First-principles data

ordered NaCl₀.₅Br₀.₅ (Amm2) by PBEsol -> calculated band gap 3.48 eV
cadmium sulphide (CdS) (P6₃mc), on the lattice of CdSe by HSE06 -> calculated band gap 1.60 eV; vs experiment: unstrained CdS (greenockite, P63mc): band gap 2.4 eV